Simulation summary

180° (11-20) domain wall in the R3c phase of LiNbO3, the Y wall, at -3% biaxial strain across the polar axis by r2SCAN+rVV10 → mean Li bond length inside a domain 2.073 angstrom, mean Nb bond length inside a domain 1.995 angstrom, mean bond length of Li at the wall 2.080 angstrom, mean bond length of Nb at the wall 1.983 angstrom, ⟨d(Li)⟩, saddle point of wall motion 2.043 angstrom, ⟨d(Nb)⟩, saddle point of wall motion 1.982 angstrom
wurtzite ZnO with Li on 16.7% of the cation sites and Sc on 16.7% of the cation sites, stress-free, one quasi-random Zn32Li8Sc8O48 cell by r2SCAN+rVV10 → mean bond length at Li sites 1.958 angstrom